Task: estimate the PET-OMat-S (machine-learned potential) result for a two-dimensional crystal of BiSb5Te9 (+2% uniaxial strain along a shortest lattice vector, other dimensions held).
Answer: elastic strain energy 2.126 meV/atom and 2D uniaxial stress σ (positive in tension) 0.989 N/m

Q: What does RPBE give for LuIn2Ga (P4/mmm, no. 123) (+0.8% uniaxial strain along [100]) (remark: doubtful)?
A: The elastic strain energy is 0.322 meV/atom.

Q: What does SevenNet-l3i5 (machine-learned potential) give for InGaS3 (R32, no. 155) (+1.6% biaxial strain in the (0001) plane)?
A: The elastic strain energy is 5.119 meV/atom and the avg. in-plane stress (+ = tension) is 2.386 GPa.

Task: estimate the LDA result for MgZn3O4 (P3m1) (-0.5% biaxial strain in the (0001) plane).
Answer: elastic strain energy 0.384 meV/atom and avg. in-plane stress (+ = tension) -1.062 GPa

Task: estimate the PBE result for LaYNb2O8 (C2, no. 5) (+1.12% shear strain between [001] and [010]).
Answer: elastic strain energy 0.158 meV/atom and τ 0.331 GPa

Task: estimate the PBE result for CdAlGaS4 (P2, no. 3) (+1% uniaxial strain along [100]).
Answer: elastic strain energy 0.199 meV/atom and axial stress under uniaxial loading (tensile positive) 0.357 GPa

Task: estimate the SevenNet-0 (machine-learned potential) result for RuCoNi (Cm, no. 8) (+2.4% biaxial strain in the (100) plane, other dimensions held).
Answer: elastic strain energy 19.77 meV/atom and avg. in-plane stress (+ = tension) 10.46 GPa

Task: estimate the rigid-ion Morse (force field) result for MgZnSnO4 (Imma, no. 74) (+3% biaxial strain in the (001) plane, other dimensions held).
Answer: elastic strain energy 20.10 meV/atom and avg. in-plane stress (+ = tension) 8.694 GPa

Task: estimate the SevenNet-0 (machine-learned potential) result for SrPbSn2O6 (I-42m, no. 121) (-1.5% uniaxial strain along [110]).
Answer: elastic strain energy 1.839 meV/atom and axial stress under uniaxial loading (tensile positive) -2.849 GPa

Q: What does PET-OMAD-S (machine-learned potential) give for Si5C4Ge (Cm, no. 8) (+2.4% biaxial strain in the (001) plane, other dimensions held)?
A: The elastic strain energy is 17.01 meV/atom and the avg. in-plane stress (+ = tension) is 9.074 GPa.

Q: What does GFN1-xTB (tight binding) give for Si2CN4 (Aea2, no. 41) (+2.4% biaxial strain in the (001) plane)?
A: The elastic strain energy is 16.41 meV/atom and the avg. in-plane stress (+ = tension) is 7.523 GPa.

Task: estimate the PBE+D3(BJ) result for alpha-SnO (P4/nmm) (+1.6% biaxial strain in the (001) plane).
Answer: elastic strain energy 4.099 meV/atom and avg. in-plane stress (+ = tension) 2.492 GPa